Crystal  System  Theory  Remark  Result
gas-phase reaction Zr(NMe2)3(SH) → Zr(NMe2)3 + SH  -  CCSD(T)//PBE0-D3(BJ)  not checked against measurements  bond dissociation enthalpy (BDE) at 298 K 400.2 kJ mol⁻¹
a-InGaO (In:Ga = 3:1)  O atom (bonded to 3 Ga; 3.57 Å from the defect) at interstitial H (charge -1; as H on metal; nearest metals In at 1.8 Å, In at 1.9 Å, Ga at 2.8 Å, Ga at 3.0 Å and Ga at 3.7 Å)  LAK on r2SCAN geometries  such values missed their lab check; a learned potential made the glass; usually not the lowest form at this charge  ¹⁷O quadrupole coupling constant (C_Q) 3.37 MHz
amorphous SiO2 with 4.1 OH per nm²  C atom (in C3H6O; bonded to 3 H and C; C-C 1.51 Å) of reacted acetone (inserted into a surface Si-O bond), coverage 0.69 per nm²  r2SCAN ΔSCF on r2SCAN+rVV10 geometries  its lab check passed, but had no case like this; one small patch, and a learned potential made the glass; the surface is metastable, as it has a lower form; other products may be lower  C 1s binding energy (referenced to the vacuum level of the adsorbate-free surface, calibrated to one measured line) 290.43 eV
H2* dissociation to 2 H* on Ru(10-15)  -  rev-vdW-DF2  this method missed its lab check; it probably has a faster way to split  energy barrier for the surface reaction from the adsorbed initial state 0.11 eV; transition-state energy referenced to the vapour-phase reactant -0.50 eV
H-covered diamond(001)-2×1  neutral P atom on C's site, lateral cell area of 1.01 nm²  r2SCAN+rVV10  a carrier lies partly on the slab's underside; its electronic state is in doubt  mean length of the P atom's bonds to the host (in the third atomic layer (between the dimer rows)) 1.73 Å; mean length of the P atom's bonds to the host (in the third atomic layer (under a dimer row)) 1.70 Å; mean length of the P atom's bonds to the host (in the fourth atomic layer (between the dimer rows)) 1.72 Å; mean length of the P atom's bonds to the host (in the fourth atomic layer (under a dimer row)) 1.67 Å; mean P-host bond distance (P in the 6th atomic layer) 1.69 Å; mean length of the P atom's bonds to the host (in the ninth atomic layer) 1.69 Å
substitutional Si on the Ni sublattice at the Σ7 (321)/[-111] STGB in CsCl-type NiAl  0.92 nm² per solute atom  GGA-PBEsol  not checked against measurements  minimum segregation energy over all sites, relative to a substitutional site in bulk NiAl (negative if bound) -1.28 eV
free-standing Hf0.5Zr0.5O2 slab (parent phase: monoclinic P21/c, orientation: (-111), cation layers: 5)  4 H2O adsorbed on each side of the slab per 44 Å² cell, alternating Hf and Zr cation planes  PBEsol on r2SCAN+rVV10 geometries  not checked against measurements  energy measured from the monoclinic (P21/c) bulk and a reservoir of free H2O at 0 K -140.9 meV per cation
hexagonal boron nitride  C(N), at the measured lattice, charge 0, spin 1/2, about D3h symmetry, nucleus: N with 3 B at 1.44 to 1.45 Å, 4.35 Å from the atom with the most spin, mean of 3 alike  DD-PBE0 on HSE06 geometries  -  isotropic ¹⁴N hfcc 0.34 MHz; dipolar hyperfine coupling T of ¹⁴N (A∥ = A_iso + 2T) 0.35 MHz; ¹⁴N quadrupole coupling constant e²qQ/h 0.11 MHz; net unpaired spin inside the atomic Voronoi polyhedron 0.007 electrons